Li2GeTeO6 (R3), lattice parameters set to Li2ZrTeO6 values / DFT (PBE) (remark: doubtful) / directionally averaged hole effective mass (harmonic mean) 2.933 m_e
AlB3N4 (Pmm2), under 2 GPa pressure / DFT (LDA) / directionally averaged hole effective mass (harmonic mean) 1.159 m_e